Task: estimate the HSE result for orthorhombic Rb2ZnSe2 (space group Ibam, orthorhombic).
Answer: calculated energy band gap 3.2 eV

Q: What does r²SCAN give for rhombohedral BaGe(BO3)2 (space group R-3, rhombohedral)?
A: The incompressibility K is 111 GPa.

Task: estimate the r²SCAN result for Sr2PdAg3Ga4 (space group P-4m2).
Answer: Re εr at 633 nm wavelength -16 and ε″(633 nm) 11

Task: estimate the r²SCAN result for La3Au2Sn2 (space group C2/m).
Answer: ħω_p (intraband, unscreened) 2.59 eV, smallest principal Drude plasma energy ħω_p 2.12 eV, lowest plasmon energy 12.09 eV, solar absorptivity of the opaque material 49 %, light transmittance τv of a 10 nm layer 33 % and energy width ΔE of the hyperbolic window 0.00 eV

Q: What does r²SCAN give for orthorhombic MgRuB4 (space group Pbam, orthorhombic)?
A: The ε2^inter(3 eV) is 11 and the ε2^inter(5 eV) is 11.

Task: estimate the r²SCAN result for Nb3Ru4In (space group R-3m).
Answer: net magnetic moment μ 0.1 μB per atom

Q: What does r²SCAN give for trigonal Li2ZrAs2 (space group P-3m1, trigonal)?
A: The average Bader volume of Li is 3.6 Å3, the average Bader volume of Zr is 14.5 Å3 and the average Bader volume of As is 35.8 Å3.

Q: What does r2SCAN+rVV10 shifted to the HSE06 gap give for cubic Cs2AgLuCl6 (space group Fm-3m, cubic)?
A: The static index of refraction (electronic only) is 1.76, the ε_inf is 3.08, the real part of the complex refractive index at 589 nm is 1.78, the Abbe no. is 43, the E_onset (direct absorption, α = 1/μm) is 5.82 eV and the calculated blueshift of the absorption onset from the bandgap is 0.58 eV.

Task: estimate the r2SCAN shifted to the HSE06 gap result for monoclinic Zn3(PO4)2 (space group P21/c, monoclinic).
Answer: refractive index at 589 nm for light polarized nearly perpendicular to the ab plane 1.70, principal refractive index at 589 nm (8° from a) 1.72 and nb(589 nm) 1.74

Task: estimate the r²SCAN result for tetragonal Y2Au4Zn3In (space group P-4m2, tetragonal).
Answer: ħω_p (intraband, unscreened) 5.63 eV, smallest principal Drude plasma energy ħω_p 4.37 eV, lowest plasmon energy 10.38 eV, quasi-static Q_LSPR (−ε1/ε2) at 633 nm 1.5, solar absorptivity of the opaque material 29 % and light transmittance τv of a 10 nm layer 46 %

Q: What does r2SCAN + SOC give for monoclinic TiSnF6 (space group P2/c, monoclinic)?
A: The SOC-induced valence-band spin splitting is 0.00 meV, the linear spin-splitting coefficient for holes is 0.00 eV Å, the CB spin splitting is 0.00 meV and the CB spin-splitting coefficient α is 0.00 eV Å.

Q: What does r²SCAN give for tetragonal La2Y2Si2O (space group I4/mmm, tetragonal)?
A: The lanthanum electric field gradient (Vzz) is 3.99 ×10²¹ V/m², the η of the EFG at La is 0.00, the absolute value of eQV_zz/h at the lanthanum nucleus is 19.9 MHz, the highest nuclear quadrupole resonance frequency of lanthanum is 4.26 MHz, the yttrium electric field gradient (Vzz) is -7.84 ×10²¹ V/m² and the η of the EFG at Y is 0.25.